zinc–oxygen bond breaking in Zn(OH)(H2O)2–OSn(OH)3 on reaction with HCl in water (cluster model of an oxide of indium, gallium, zinc or tin, for example IGZO or ITO), pathway with the new ligand coordinating to the metal first, 3 additional explicit waters, preformed etchant complex at 1 mol/L by ωB97M-V/SMD//B3LYP-D4 (remark: this method missed its lab check; the metal has fewer neighbors than in many solids, so may react far more easily than its film; the metal may hold too few waters; ωB97M-V's barriers on metals are below measured ones; forms with a further bridge, which can be much lower, were left out) → gas-phase electronic energy component of the Gibbs free energy of activation at 25 °C 6.5 kJ/mol, solvation contribution to the Gibbs free energy of activation (implicit solvent, 25 °C) 21.6 kJ/mol, ΔZPE term of the free-energy barrier ΔG‡ at 25 °C 0.2 kJ/mol, thermal enthalpy component of the free energy barrier at 25 °C -2.1 kJ/mol, −TΔ‡S (25 °C) 3.9 kJ/mol
the aqueous cleavage of the Si-As bond of SiH2(OH)-AsH2 (a cluster model of arsenic-doped silicon) by acid hydrolysis with H3O⁺, 3 further explicit waters, etchant at 1 mol/L, associative path by ωB97M-V/SMD//B3LYP-D4 (remark: this method missed its lab check; probably too high, as the hydronium must stay beside the bond) → gas-phase electronic energy component of the Gibbs free energy of activation at 25 °C 4.2 kJ/mol, solvation contribution to the Gibbs free energy of activation (implicit solvent, 25 °C) 28.4 kJ/mol, ΔZPE term of the free-energy barrier ΔG‡ at 25 °C -0.3 kJ/mol, thermal enthalpy component of the free energy barrier at 25 °C -3.7 kJ/mol, −TΔ‡S (25 °C) 59.3 kJ/mol
the aqueous cleavage of the Si-O bond of SiF3-OSiH3 (a cluster model of SiO2) by HF, no further explicit waters, etchant at 1 mol/L, associative path by ωB97M-V/SMD//B3LYP-D4 (remark: this method missed its lab check) → gas-phase electronic energy component of the Gibbs free energy of activation at 25 °C 73.0 kJ/mol, solvation contribution to the Gibbs free energy of activation (implicit solvent, 25 °C) -3.9 kJ/mol, ΔZPE term of the free-energy barrier ΔG‡ at 25 °C 0.2 kJ/mol, thermal enthalpy component of the free energy barrier at 25 °C -3.7 kJ/mol, −TΔ‡S (25 °C) 36.5 kJ/mol
aqueous reaction SiF3-NHSiF3 + OH⁻ (Si–N scission, SiN_x cluster model), 1 M etchant, 3 more waters treated explicitly, associative channel by ωB97M-V/SMD//B3LYP-D4 (remark: this method missed its lab check; ωB97M-V's Si-N barriers are far below those from measured etch rates) → gas-phase electronic energy component of the Gibbs free energy of activation at 25 °C 122.9 kJ/mol, solvation contribution to the Gibbs free energy of activation (implicit solvent, 25 °C) -42.1 kJ/mol, ΔZPE term of the free-energy barrier ΔG‡ at 25 °C -5.6 kJ/mol, thermal enthalpy component of the free energy barrier at 25 °C -7.4 kJ/mol, −TΔ‡S (25 °C) 16.8 kJ/mol
reaction of H3PO4 with Zn(OH)(H2O)2–TeH (model compound for ZnTe) that cleaves the Zn–Te linkage in aqueous solution, 3 additional explicit waters, etchant concentration 1 mol/L, via initial coordination of the entering group to the metal by ωB97M-V/SMD//B3LYP-D4 (remark: this method missed its lab check; the metal has fewer neighbors than in many solids, so may react far more easily than its film; the metal may hold too few waters; ωB97M-V's barriers on metals are below measured ones) → gas-phase electronic energy component of the Gibbs free energy of activation at 25 °C 44.6 kJ/mol, solvation contribution to the Gibbs free energy of activation (implicit solvent, 25 °C) 1.5 kJ/mol, ΔZPE term of the free-energy barrier ΔG‡ at 25 °C -3.9 kJ/mol, thermal enthalpy component of the free energy barrier at 25 °C -1.0 kJ/mol, −TΔ‡S (25 °C) 3.7 kJ/mol
the aqueous cleavage of the Si-H bond of Si(OSiH3)2(SiH3)-H (a cluster model of silicon's native oxide) by F⁻ with NH4⁺, 3 further explicit waters, etchant at 1 mol/L, its parts already together, associative path by ωB97M-V/SMD//B3LYP-D4 (remark: this method missed its lab check) → gas-phase electronic energy component of the Gibbs free energy of activation at 25 °C 9.1 kJ/mol, solvation contribution to the Gibbs free energy of activation (implicit solvent, 25 °C) 4.0 kJ/mol, ΔZPE term of the free-energy barrier ΔG‡ at 25 °C -7.4 kJ/mol, thermal enthalpy component of the free energy barrier at 25 °C 0.2 kJ/mol, −TΔ‡S (25 °C) 57.1 kJ/mol
attack of OH⁻ on SiH(CH3)2-OSiH3 (a cluster representing a silylated oxide or low-κ dielectric film) that breaks the Si–O bond in water, 1 M etchant, 3 more waters treated explicitly, associative channel by ωB97M-V/SMD//B3LYP-D4 (remark: this method missed its lab check) → gas-phase electronic energy component of the Gibbs free energy of activation at 25 °C -58.9 kJ/mol, solvation contribution to the Gibbs free energy of activation (implicit solvent, 25 °C) 52.2 kJ/mol, ΔZPE term of the free-energy barrier ΔG‡ at 25 °C 8.6 kJ/mol, thermal enthalpy component of the free energy barrier at 25 °C -1.8 kJ/mol, −TΔ‡S (25 °C) 55.7 kJ/mol
gallium silicate model compound SiF3-OGa(OH)2(H2O) undergoing Si–O cleavage by OH⁻ in aqueous medium, 1 M etchant, 3 more waters treated explicitly, associative channel by ωB97M-V/SMD//B3LYP-D4 (remark: this method missed its lab check; the vibrations don't confirm a saddle; the metal has fewer neighbors than in many solids, so may react far more easily than its film; the metal may hold too few waters; forms with a further bridge, which can be much lower, were left out) → gas-phase electronic energy component of the Gibbs free energy of activation at 25 °C 26.1 kJ/mol, solvation contribution to the Gibbs free energy of activation (implicit solvent, 25 °C) 30.6 kJ/mol, ΔZPE term of the free-energy barrier ΔG‡ at 25 °C -15.9 kJ/mol, thermal enthalpy component of the free energy barrier at 25 °C 3.5 kJ/mol, −TΔ‡S (25 °C) -9.4 kJ/mol
aqueous cleavage of the In-O bond of In(OH)2(H2O)-OZn(OH)(H2O)2 (a cluster model of an oxide of In, Ga, Zn or Sn, such as IGZO or ITO) by oxalic acid, 3 additional explicit waters, etchant concentration 1 mol/L, via initial coordination of the entering group to the metal by ωB97M-V/SMD//B3LYP-D4 (remark: this method missed its lab check; the metal has fewer neighbors than in many solids, so may react far more easily than its film; the metal may hold too few waters; ωB97M-V's barriers on metals are below measured ones; forms with a further bridge, which can be much lower, were left out) → gas-phase electronic energy component of the Gibbs free energy of activation at 25 °C 25.7 kJ/mol, solvation contribution to the Gibbs free energy of activation (implicit solvent, 25 °C) 40.5 kJ/mol, ΔZPE term of the free-energy barrier ΔG‡ at 25 °C -13.2 kJ/mol, thermal enthalpy component of the free energy barrier at 25 °C 0.3 kJ/mol, −TΔ‡S (25 °C) -1.9 kJ/mol
aqueous oxidation of the Ge-Ge bond of Ge(OGeH3)3-GeH3 (a cluster model of germanium under its native oxide) by peracetic acid, extra explicit H2O: 3, etchant: 1 mol/L, reaction type: multistep oxidation by ωB97M-V/SMD//B3LYP-D4 (remark: this method missed its lab check; B3LYP-D4 and ωB97M-V disagree, so the saddle may be misplaced; ωB97M-V's barriers for Ge and SiGe are far above those from measured etch rates) → gas-phase electronic energy component of the Gibbs free energy of activation at 25 °C 65.7 kJ/mol, solvation contribution to the Gibbs free energy of activation (implicit solvent, 25 °C) -22.7 kJ/mol, ΔZPE term of the free-energy barrier ΔG‡ at 25 °C 2.3 kJ/mol, thermal enthalpy component of the free energy barrier at 25 °C 0.0 kJ/mol, −TΔ‡S (25 °C) 60.5 kJ/mol
the aqueous cleavage of the Zr-O bond of Zr(OH)3-OZr(OH)3 (a cluster model of ZrO2) by OH⁻, 6 further explicit waters, etchant at 1 mol/L, hydrolysis by ωB97M-V/SMD//B3LYP-D4 (remark: this method missed its lab check; the metal has fewer neighbors than in many solids, so may react far more easily than its film; the metal may hold too few waters; ωB97M-V's barriers on metals are below measured ones; forms with a further bridge, which can be much lower, were left out) → gas-phase electronic energy component of the Gibbs free energy of activation at 25 °C 72.1 kJ/mol, solvation contribution to the Gibbs free energy of activation (implicit solvent, 25 °C) -12.1 kJ/mol, ΔZPE term of the free-energy barrier ΔG‡ at 25 °C -8.8 kJ/mol, thermal enthalpy component of the free energy barrier at 25 °C 0.9 kJ/mol, −TΔ‡S (25 °C) -4.2 kJ/mol
Si–H bond-breaking reaction of the model silicon cluster SiH(SiH3)2-H with water in the aqueous phase, in neat water with 6 additional explicit waters, associative route by ωB97M-V/SMD//B3LYP-D4 (remark: this method missed its lab check) → gas-phase electronic energy component of the Gibbs free energy of activation at 25 °C 93.5 kJ/mol, solvation contribution to the Gibbs free energy of activation (implicit solvent, 25 °C) -12.9 kJ/mol, ΔZPE term of the free-energy barrier ΔG‡ at 25 °C -11.1 kJ/mol, thermal enthalpy component of the free energy barrier at 25 °C -2.1 kJ/mol, −TΔ‡S (25 °C) 48.4 kJ/mol
neutral hydrolysis of the Si–C bond of the SiC or SiCO model cluster Si(OH)3-CH2Si(OH)3 in water, in neat water with 3 additional explicit waters, associative route by ωB97M-V/SMD//B3LYP-D4 (remark: this method missed its lab check) → gas-phase electronic energy component of the Gibbs free energy of activation at 25 °C 110.1 kJ/mol, solvation contribution to the Gibbs free energy of activation (implicit solvent, 25 °C) 2.6 kJ/mol, ΔZPE term of the free-energy barrier ΔG‡ at 25 °C 7.2 kJ/mol, thermal enthalpy component of the free energy barrier at 25 °C -5.1 kJ/mol, −TΔ‡S (25 °C) 57.2 kJ/mol
Ge-O bond breaking by F⁻(aq) in SiGe modeled as a Ge(SiH3)3-OH cluster, 1 M etchant, 3 more waters treated explicitly, associative channel by ωB97M-V/SMD//B3LYP-D4 (remark: this method missed its lab check; rough, as its top isn't a saddle) → gas-phase electronic energy component of the Gibbs free energy of activation at 25 °C -56.8 kJ/mol, solvation contribution to the Gibbs free energy of activation (implicit solvent, 25 °C) 70.7 kJ/mol, ΔZPE term of the free-energy barrier ΔG‡ at 25 °C 7.5 kJ/mol, thermal enthalpy component of the free energy barrier at 25 °C -2.5 kJ/mol, −TΔ‡S (25 °C) 61.2 kJ/mol
Si–Ge oxidation by ClO⁻(aq) in SiGe modeled as the Si(GeH3)3-GeH3 cluster, single-step oxidation in 1 M etchant, 3 extra water molecules treated explicitly by ωB97M-V/SMD//B3LYP-D4 (remark: this method missed its lab check; only the oxidant's O transfer was searched, and its Cl transfer may be much faster; ωB97M-V's barriers for Ge and SiGe are far above those from measured etch rates) → gas-phase electronic energy component of the Gibbs free energy of activation at 25 °C -66.2 kJ/mol, solvation contribution to the Gibbs free energy of activation (implicit solvent, 25 °C) 74.7 kJ/mol, ΔZPE term of the free-energy barrier ΔG‡ at 25 °C 6.4 kJ/mol, thermal enthalpy component of the free energy barrier at 25 °C -0.8 kJ/mol, −TΔ‡S (25 °C) 60.7 kJ/mol
aqueous oxidation of the Si-Si bond of Si(OH)3-SiH2PH2 (a cluster model of phosphorus-doped silicon) by HO2⁻, extra explicit H2O: 3, etchant: 1 mol/L, reaction type: multistep oxidation by ωB97M-V/SMD//B3LYP-D4 (remark: this method missed its lab check) → gas-phase electronic energy component of the Gibbs free energy of activation at 25 °C 23.6 kJ/mol, solvation contribution to the Gibbs free energy of activation (implicit solvent, 25 °C) 21.9 kJ/mol, ΔZPE term of the free-energy barrier ΔG‡ at 25 °C -4.0 kJ/mol, thermal enthalpy component of the free energy barrier at 25 °C -1.2 kJ/mol, −TΔ‡S (25 °C) 3.3 kJ/mol